First-principles data

Compound & Space group & System & Method & Result \\
\hline
La3CuAl3Si2 & P31m & neutral Cu interstitial, 27-atom cell & vdW-DF-cx & density of states within about 0.4 eV of the Fermi level 0.420 states/eV per atom \\
RbKNaReO4 & I-4 & - & revPBE0 & volume 18.9 Å³ per atom \\
monoclinic ordered Hf0.5Ti0.5Si & C2 & - & PBEsol & bulk modulus 157 GPa \\
rhombohedral AuCuF6 & R-3 & - & LDA+U & calculated widest gap near the Fermi level 0.231 eV; calculated gap between filled and empty levels 0.231 eV \\